Calculated properties

HSEsol gives the lead scandium tantalum oxide Pb₂ScTaO₆ (space group #25) a calculated direct band gap of 3.723 eV. r2SCAN meta-GGA predicts that HfSTe (space group #216) has a vL (polycrystal) of 3.259 km s⁻¹, an aggregate shear-wave velocity VS of 1.850 km s⁻¹ and a Debye temperature from elastic constants of 201.0 K. DFT-LDA gives CI4 (space group I-42m) (remark: doubtful: it relaxed to a cell whose proportions differ from the given one's by over 8%) an electron band mass of 0.50 m_e. r2SCAN meta-GGA gives GaAl₆NAs₆ (space group #8) (+2.4% uniaxial strain along [100], other dimensions held) an average nearest-neighbor distance ⟨dNN⟩ of 2.313 Å, a shortest N–neighbor distance in the first coordination shell of 1.933 Å and a longest N bond length in the first coordination shell of 2.196 Å. SevenNet-l3i5 (machine-learned potential) gives Ca₄RhGa₃ intermetallic (space group #25) a formation energy per atom of -0.52 eV/atom. v2-sregTM predicts that Ir3Se2Te4 (space group C2/m) has a DOS within ~0.2 eV of EF of 0.183 states/eV per atom. evGW0@r2SCAN predicts that C₂H₁₈CdN₂O₁₂S₂ (space group #2) (at 1 GPa) has a calculated Eg of 8.28 eV. MS-B86bl gives MnNiGa₂ intermetallic (space group #123) (on the lattice of MnPdGa2) a DOS within ~0.2 eV of EF of 0.508 states/eV per atom, a mean magnitude of the group velocity on the Fermi surface of 3.954 10⁵ m/s, a spin polarization ratio near the Fermi energy of 12.32 % and a maximum atom-resolved spin moment of 2.905 Bohr magnetons.